First-principles data

According to HSE06 hybrid DFT, Li₆Br₂I₃Cl (No. 1) has a computed band gap of 5.34 eV.

According to ωB97X, TeSnO₄ (No. 198) has a computed band gap of 7.41 eV.

At the DD-RSH-CAM level, Ga₃PO₇ (No. 160) shows a computed band gap of 7.57 eV.

At the PBEsol+DMFT level, TaVPt₆ (No. 65) (under biaxial strain of +2.4% in the (001) plane, other dimensions fixed) shows a computed band gap of 0.00 eV.

According to SCAN0, Ba₂SeH₂ (No. 139) (constrained to the Sr₂SeH₂ lattice) has a computed band gap of 3.85 eV.

According to MVS, alpha-Sn (Fd-3m) has a computed band gap of 0.93 eV. In the lab, it shows a band gap of 0.0 eV (α, 0 K).

According to r2SCAN+SOC, PbGe₇ (No. 121) has a computed band gap of 0.00 eV.

According to HSE06 hybrid DFT, SrCa3Mg6Ga2 (R3m) has a computed band gap of 0.00 eV.